Simulation summary

| formula | case | method | remark | Zn···O separation of the attacked centre and the leaving atom [Å] | distance between the attacked Zn and the N of the molecule [Å] | distance d(N–H) between the molecule's N and the H being transferred [Å] | distance d(O–H) between the leaving and transferred atoms [Å] |
|---|---|---|---|---|---|---|---|
| amorphous-phase Zn$_{2}$SiO$_{4}$ | reaction Zn-O + NH3 → Zn-NH2 + H-O of one molecule with one Zn-O bond, after reaction at a representative 1.94 Å Zn–O bond, attacked Zn with 4 O neighbours, leaving O with 1 Si and 2 Zn at 106°, 113° to the bond | r2SCAN+rVV10 | a learned potential made the glass; other bonds change too; the attacked bond doesn't fully break | 2.23 | 1.94 | 3.63 | 0.98 |